DFT results

Task: estimate the r2SCAN meta-GGA result for sulfur substituted for scandium at the symmetrical Σ11 (113)[11̄0] tilt boundary in Al₃Sc with the L1_2 structure (substituting on the most compressed Sc site, one solute atom per 1.11 nm²) (remark: not checked against measurements; the solute relaxes over 1 Å off that site).
Answer: E_seg relative to a substitutional site in bulk Al₃Sc (negative if bound) -0.37 eV